With DFT (r2SCAN), we obtain for CaYZn4 (No. 71) a width of the hyperbolic frequency range of 0.00 eV and an average interband ε₂ between 800 and 2500 nm of 46.
Calculations on La2Ir3Ga (No. 166) with DFT (r2SCAN) yield a calculated E_g^SOC of 0.00 eV.
Calculations on C15H12N4O4 (No. 2) with r2SCAN+rVV10 yield a hole effective mass at 16 degrees from the crystallographic a direction of 16 mₑ and a hole mass 24° off [111] of 37 mₑ.
Calculations on Ca2Au3In5 (Cmc21) with DFT (r2SCAN) yield a calculated E_g^SOC of 0.00 eV.
Calculations on BaMgSnSb2 (No. 36) with hybrid DFT (HSE06) yield a calculated E_g^SOC of 0.00 eV.
With DFT (r2SCAN), we obtain for SrPtSi (No. 198) an unscreened plasma frequency of 2.83 eV, a square root of the mean-square Fermi velocity of 6.41 ×10⁵ m/s and a resistivity–mean free path product (ρλ) of 39.7 ×10⁻¹⁶ Ω m².
With DFT (r2SCAN), we obtain for FePd12Ag3 (No. 123) a NN Fe–Pd separation of 2.69 Å, a shortest Pd–Pd distance of 2.69 Å and a NN Pd–Ag separation of 2.79 Å.
With DFT (r2SCAN), we obtain for ScV6Ga6 (No. 71) a scandium 3d density of states at the Fermi energy per eV per scandium atom of 0.61, a vanadium 3d density of states at the Fermi energy per eV per vanadium atom of 0.78, a gallium 4s density of states at the Fermi energy per eV per gallium atom of 0.019 and a gallium 4p density of states at the Fermi energy per eV per gallium atom of 0.25.
With DFT (r2SCAN), we obtain for CoCuZnGa (No. 99) a volume-normalized absorption cross section of a small nanosphere in water (400–700 nm) of 17 μm²/μm³ and a volume-normalized absorption cross section of a small nanosphere in water (700–1350 nm) of 5.7 μm²/μm³.
Calculations on CsPu2O8 (No. 1) with hybrid DFT (HSE06) yield a calculated energy gap of 2.4 eV.
With DFT (r2SCAN), we obtain for LaCoN3 (No. 12) a N 2p electron count per atom (filled states) of 3.4 and a mean energy of the filled nitrogen 2p states measured from the valence band edge of -5.59 eV.
Calculations on C8H9NO3 (No. 4) with r2SCAN+rVV10 yield a calculated minimum direct band gap of 2.58 eV.
Calculations on Li3FeSiO5 (No. 33) with r2SCAN+U yield an average Bader volume of Li of 3.1 Å3, an average Bader volume of Fe of 9.2 Å3, an average Bader volume of Si of 2.8 Å3 and an average Bader volume of O of 16.3 Å3.
Calculations on Tl2Mn2SnS6 (No. 12) with DFT (r2SCAN) yield an unscreened plasma frequency of 1.89 eV, a square root of the mean-square Fermi velocity of 3.01 ×10⁵ m/s, a resistivity–mean free path product (ρλ) of 44.9 ×10⁻¹⁶ Ω m², a minimum plasma energy ħω_p of 1.25 eV, a largest principal value of ω_p of 2.53 eV and a ρλ along the most favorable axis of 28.3 ×10⁻¹⁶ Ω m².
Calculations on Rh4BiSb12 (Im-3) with DFT (r2SCAN) yield an average Bader volume of Rh of 19.2 Å3, an average Bader volume of Bi of 28.7 Å3 and an average Bader volume of Sb of 25.6 Å3.
Calculations on CaLa (No. 59) with DFT (r2SCAN) yield an average Ca Bader charge of 0.92 e and an average La Bader charge of -0.92 e.
With DFT (r2SCAN), we obtain for Ba2Al3Si2 (No. 12) an unscreened plasma frequency of 2.93 eV, a square root of the mean-square Fermi velocity of 4.95 ×10⁵ m/s, a resistivity–mean free path product (ρλ) of 30.5 ×10⁻¹⁶ Ω m², a minimum plasma energy ħω_p of 2.28 eV, a largest principal value of ω_p of 3.88 eV and a ρλ along the most favorable axis of 18.5 ×10⁻¹⁶ Ω m².
Calculations on In3V2F9 (No. 167) with r2SCAN+U yield an energy offset ΔE to the next same-spin valence band of 0.00 eV.
Calculations on YIrGa4 (No. 51) with DFT (r2SCAN) yield an unscreened plasma frequency of 2.95 eV, a square root of the mean-square Fermi velocity of 4.49 ×10⁵ m/s, a resistivity–mean free path product (ρλ) of 30.1 ×10⁻¹⁶ Ω m², a minimum plasma energy ħω_p of 2.83 eV, a largest principal value of ω_p of 3.02 eV and a ρλ along the most favorable axis of 28.0 ×10⁻¹⁶ Ω m².
Calculations on BaMg2Ru2O7 (No. 139) with DFT (r2SCAN) yield a Ba 5p electron count per atom (filled states) of 5.9, a barycentre of the filled part of the Ba 5p band referenced to the Fermi energy of -12.36 eV, a Ru 4d electron count per atom (filled states) of 5.9, a barycentre of the filled part of the Ru 4d band referenced to the Fermi energy of -4.11 eV, an O 2p electron count per atom (filled states) of 5.1 and a barycentre of the filled part of the O 2p band referenced to the Fermi energy of -4.45 eV.
With DFT (r2SCAN), we obtain for ScWCr4 (No. 216) a D(E_F) with spin-orbit interaction of 0.55 per eV per atom and an E_coh with spin-orbit coupling of 4.01 eV atom⁻¹.
Calculations on V2O3(SeO3)2 (No. 14) with DFT (r2SCAN) yield an average V Bader charge of 2.31 e, an average Se Bader charge of 2.16 e and an average O Bader charge of -0.99 e.
Calculations on NaSrPt6B2 (No. 191) with DFT (r2SCAN) yield a cell volume per atom of 15 Å^3/atom.
With r2SCAN+U, we obtain for Sr4NiO6 (No. 167) an elastic shear modulus of 59.4 GPa, a Young's modulus of 149 GPa, a Poisson coefficient of 0.26, a density of 5.36 g/cm3, a hydrostatic bulk modulus of 102 GPa and a universal anisotropy factor A_U of 0.12.